formula  space group  system  functional  E_vac − E_VBM [eV]
Na2InGaSe4  I-4, tetragonal  (100) surface, 10.1 Å slab  HSEsol  5.95
RbAuS2  P4/mbm  (100) surface, 15.3 Å film  rev-vdW-DF2  5.46